Simulation summary

Au3CuCa4 (space group Pmm2, no. 25) | DFT (r2SCAN) | absorption cross section per unit volume of a small sphere in water from 400 to 700 nm 35 μm²/μm³ | absorption cross section per unit volume of a small sphere in water from 700 to 1350 nm 7.0 μm²/μm³
Ga4Ru2La3 (space group C2/m, no. 12) | DFT (r2SCAN) | single-crystal elastic constant C11 105 GPa | single-crystal elastic constant C12 61.5 GPa | single-crystal elastic constant C13 58.2 GPa | single-crystal elastic constant C22 132 GPa | single-crystal elastic constant C23 60.8 GPa | single-crystal elastic constant C33 116 GPa
TiLa2SrN4 (space group Cmcm, no. 63) | DFT (r2SCAN) | average electron effective mass 0.59 mₑ
FeCs3O3 (space group P21/c, no. 14) | r2SCAN+U | mean Bader charge on cesium atoms 0.80 e | mean Bader charge on iron atoms 1.68 e | mean Bader charge on oxygen atoms -1.36 e